* bare ruthenium(0001), dicarbonyl(cyclopentadienyl)cobalt adsorbed, surface cell area 1.01 nm², p = 10 Pa: transition-state theory on optB88-vdW//r²SCAN+rVV10 (remark: not checked against measurements) log10 of the equilibrium fractional coverage by the intact molecule, ignoring reactions (250 °C) 0.0